According to DFT (r2SCAN), KSrB12 in Fm-3m has a mean Bader atomic volume of potassium of 16.0 Å^3, a mean Bader atomic volume of strontium of 16.8 Å^3 and a mean Bader atomic volume of boron of 9.6 Å^3.
At the DFT (r2SCAN) level, Ti3MoIn2 in Cmmm shows a CIE L* of 79, a colour parameter a* of 1, a color parameter b* of 2 and a chroma (C*ab) of 2.